Simulation summary

| Crystal | Space group | System | Theory | Substitution energy [eV] |
|---|---|---|---|---|
| Al1 Ga1 Mg1 Se2 Te2 | P1, No. 1 | antimony atom occupying a selenium lattice site (SbSe) (site 1 of 2), 1 out of 10 | hybrid DFT (HSE06) | 2.3 |